hydroxylated (101) face of α-cristobalite SiO2 with 4.9 OH nm⁻² present as single silanols, loss peak (mostly the O-H stretch of weakly hydrogen-bonded OH bonded to Si) in the infrared difference spectrum (after less before, reacting groups only, field normal to the surface, 20 cm-1 line width) of the step O-SiMe3* + AlMe3 → O-AlMe2* + SiMe4 (earlier: SiMe3(NMe2) binds at O-H and loses NMe2 as HNMe2), 1.6 nm² surface cell
functional: r²SCAN+rVV10
remark: such values missed their lab check in r2SCAN+rVV10; the product may have lower forms
harmonic frequency: 3696 cm^-1